Simulation summary

Q: What does RPBE//rev-vdW-DF2 give for the dissociation of adsorbed CHCHO into adsorbed CHCO and H on Mo(111)?
A: The Ea from the adsorbed reactant is 0.77 eV.

Task: estimate the RPBE//rev-vdW-DF2 result for the reaction Ru(dmbd)(CO)3* → Ru(CH3C(CH)C(CH2)CH3)(CO)3* + H* on Ru(0001) precovered with 3.8 NH per nm² (1.59 nm² cell, dmbd: 2,3-dimethylbutadiene) (remark: DFT didn't follow the whole path).
Answer: Ea from the adsorbed reactant 0.79 eV, apparent activation barrier, referenced to the gas-phase reactant 0.71 eV and ΔΔE_TS (covered − clean, each vs. gas phase) 1.06 eV

Task: estimate the rev-vdW-DF2 result for breakdown of Rh(CH2CHCH2)2(CH2CHCH) already adsorbed on rhodium (111) into Rh(CH2CHCH2)2* and CH2CHCH* (remark: this method missed its lab check; the saddle has no imaginary mode on a rigid slab).
Answer: Ea from the adsorbed reactant 0.16 eV